PBE predicts that NbTi4N5 (#12) has a minimum distance from Nb to its nearest neighbors of 2.176 Å and a longest Nb–X distance (X = first-shell neighbor) of 2.188 Å.
r²SCAN predicts that Nb4TaZrN6 (#12) has a minimum distance from Nb to its nearest neighbors of 2.176 Å and a longest Nb–X distance (X = first-shell neighbor) of 2.387 Å.
PBEsol gives R-niobium pentoxide a minimum distance from Nb to its nearest neighbors of 1.787 Å and a longest Nb–X distance (X = first-shell neighbor) of 2.187 Å.
r²SCAN gives niobium dioxide (NbO2) (#12) (under biaxial strain of +2.4% in the (100) plane) (remark: doubtful) a minimum distance from Nb to its nearest neighbors of 1.779 Å.
PBEsol predicts that ordered Ta1.5Nb1.5CN2 (#8) has a minimum distance from Nb to its nearest neighbors of 2.170 Å and a longest Nb–X distance (X = first-shell neighbor) of 2.233 Å.
PBEsol predicts that TaNb3As2P2 (Cm) has a minimum distance from Nb to its nearest neighbors of 2.528 Å and a longest Nb–X distance (X = first-shell neighbor) of 2.591 Å.